PET-OMat-S (machine-learned potential) run on Mo2 Sb1 Sn3 [Fmm2, no. 42] finished: shear modulus (Hill average) = 73.70 GPa, Young's modulus (Hill average) = 182.5 GPa, Poisson's ratio (Hill average) = 0.238, longitudinal speed of sound in a polycrystal = 4.931 km/s, transverse speed of sound in a polycrystal = 2.892 km/s, elastic Debye temperature = 345.8 K
PBEsol run on HgIn2PbCl4 [C2/m] finished: mean electron effective mass = 0.36 m_e
MACE-MPA-0 (machine-learned potential) run on CsRbHOCl [P1], -0.75% biaxial strain in the (001) plane finished: lowest optical phonon at the zone centre (negative if imaginary) = 39.24 cm⁻¹
SOGGA11 run on O1 Sc1 Zr3 [Pm-3m, no. 221] finished: formation energy = -1.0 eV/atom
HSE06 run on Ag1 Au2 In2 Sn3 [P-4m2, no. 115] finished: computed band gap = 0.0 eV
PBEsol+D3(BJ) run on Al2 Cd2 Se5 [P-3m1, no. 164], constrained to the Mg2Al2Se5 lattice finished: lowest optical phonon at the zone centre (negative if imaginary) = 25.63 cm⁻¹
r2SCAN+SOC run on Co3PtN [Pm-3m], -2% biaxial strain in the (001) plane finished: density of states within about 0.2 eV of the Fermi level = 0.794 states/eV per atom, largest spin moment on one atom = 1.792 μB, largest orbital moment on one atom, in size = 0.094 μB
PET-OMat-S (machine-learned potential) run on YPt3Ga4 [P4/mmm] finished: elastic constant C44 = 24.13 GPa, Poisson's ratio (Hill average) = 0.423, longitudinal speed of sound in a polycrystal = 3.611 km/s, transverse speed of sound in a polycrystal = 1.321 km/s, elastic Debye temperature = 168.2 K